Calculated properties

* AgCu2AsS4 (Pmn21), (120) surface: r2SCAN+rVV10 surface energy per unit area 0.48 J m⁻²
* Na3VH6 (101) surface (P21/c, #14): r2SCAN+rVV10 (remark: perhaps lowered by a distortion) surface energy per unit area 0.56 J m⁻²
* MnTcO3 (01-12) surface (R3c, #161): r2SCAN meta-GGA (remark: may be polar) surface energy per unit area 1.35 J m⁻²
* Ca3TbAlTi3O12 (10-14) surface (R3, #146): r2SCAN meta-GGA surface energy per unit area 1.00 J m⁻²
* cyclododecasulfur (elemental sulfur), (110)-oriented surface: r2SCAN+rVV10 surface energy per unit area 0.13 J m⁻²
* InVF6 (01-12) surface (R-3, #148): r2SCAN meta-GGA surface energy per unit area 0.68 J m⁻²
* NH4CdCl3-type strontium hafnium selenide (001) surface: r2SCAN+rVV10 surface energy per unit area 0.61 J m⁻²
* KTcAs (P4/nmm), (001) surface: r2SCAN+rVV10 surface energy per unit area 0.10 J m⁻²